K3V3O8 (P-3m1) was studied in r2SCAN+U, where its Pugh's ductility index (B/G) equals 1.67, its longitudinal acoustic velocity equals 5.78 km/s, its transverse sound velocity equals 3.33 km/s, its average elastic wave velocity v_m equals 3.70 km/s, its Debye temperature equals 451 K and its minimal lattice thermal conductivity (k_min) equals 1.2 W/(m·K).

Dy2Al3Ge4 (Cmce) was studied in r2SCAN meta-GGA, where its Al–Ge nearest-neighbor distance equals 2.50 Å and its Dy–Ge nearest-neighbor distance equals 3.04 Å.

Fe3V(PO4)6 (R3) was studied in r2SCAN+U, where its V/N equals 13 Å³/atom.

Within r2SCAN meta-GGA, EuYbCu2Sb2 (P-3m1) is found to have a Cu–Sb nearest-neighbor distance of 2.57 Å, an Yb–Cu nearest-neighbor distance of 3.19 Å and a Eu–Sb nearest-neighbor distance of 3.34 Å.

The 119Sn Mössbauer spectrum of IrSnAs (P21/c) was studied in r2SCAN meta-GGA, where its tin isomer shift referenced to SnO2 or CaSnO3 equals 2.09 mm/s, its ΔE_Q(Sn) equals -1.62 mm/s, its electric field gradient V_zz at Sn equals 19.4 ×10²¹ V/m² and its tin electric field gradient (EFG) asymmetry parameter equals 0.16.

Ca2AgRh3O8 (R3m) was studied in r2SCAN meta-GGA, where its electric field gradient V_zz at Ag equals -3.71 ×10²¹ V/m², its silver electric field gradient (EFG) asymmetry parameter equals 0.33, its electric field gradient V_zz at Rh equals -4.87 ×10²¹ V/m² and its rhodium electric field gradient (EFG) asymmetry parameter equals 0.12.

Within r2SCAN+U, Zn2NiSeO6 (C2/c) is found to have a Se–O nearest-neighbor distance of 1.78 Å, a Zn–O nearest-neighbor distance of 1.91 Å and a Ni–O nearest-neighbor distance of 2.01 Å.

ScAg8In2 (C2/m) was studied in r2SCAN meta-GGA, where its DOS at the Fermi level equals 0.35 per eV per atom.